Calculated properties

Ti(OiPr)4 adsorbed on Si0.5Ge0.5(100), with OH on each dimer's Si and H on its Ge, on alternate sides of the row (coverage 0.41 per nm², intact) was studied in r2SCAN+rVV10 (remark: one random arrangement of the alloy), where its d_min(H···O) for O-H···O hydrogen bonds donated by the surface equals 1.70 Å, its largest Ti-O bond length change upon adsorption equals -0.032 Å and its largest C-O bond length change upon adsorption equals 0.024 Å.